Computed values

hafnium oxide (No. 29), F dopant on an O site adjacent to a N dopant on an O site (FO–NO), charge -1, spin 1/2, on the O site with 3 Hf at a mean 2.10 Å and the O site with 4 Hf at a mean 2.18 Å, about C1 symmetry by HSE06 (remark: this charge is never the stable one; the electron may be partly the host's own) → net unpaired spin on all fluorine atoms combined 0.01 electrons, net unpaired spin on all hafnium atoms combined 0.64 electrons, net unpaired spin on all nitrogen atoms combined 0.00 electrons, net unpaired spin on all oxygen atoms combined 0.35 electrons
alpha-gallium nitride, Zn dopant on a Ga site adjacent to a F interstitial defect (Zn_Ga–F_i), charge -1, spin 1/2, about Cs symmetry by r2SCAN on HSE06 geometries → net unpaired spin on all fluorine atoms combined 0.07 electrons, net unpaired spin on all gallium atoms combined -0.02 electrons, net unpaired spin on all nitrogen atoms combined 0.94 electrons, net unpaired spin on all zinc atoms combined 0.00 electrons
hafnon (hafnium silicate), F dopant on an O site adjacent to a Ti dopant on a Hf site (FO–TiHf), charge -1, spin 1, about Cs symmetry by DD-PBE0 on HSE06 geometries → net unpaired spin on all fluorine atoms combined 0.03 electrons, net unpaired spin on all hafnium atoms combined 0.02 electrons, net unpaired spin on all oxygen atoms combined 0.19 electrons, net unpaired spin on all silicon atoms combined 0.02 electrons, net unpaired spin on all titanium atoms combined 1.74 electrons
HfZrO4 (Pc), F on O's site next to Ti on Hf's site, polar orthorhombic phase, Hf and Zr in alternate (001) planes, charge -1, spin 1, on the O site with 2 Hf and 1 Zr at a mean 2.11 Å, about C1 symmetry by r2SCAN on HSE06 geometries → net unpaired spin on all fluorine atoms combined 0.03 electrons, net unpaired spin on all hafnium atoms combined 0.04 electrons, net unpaired spin on all oxygen atoms combined 0.23 electrons, net unpaired spin on all titanium atoms combined 1.56 electrons, net unpaired spin on all zirconium atoms combined 0.14 electrons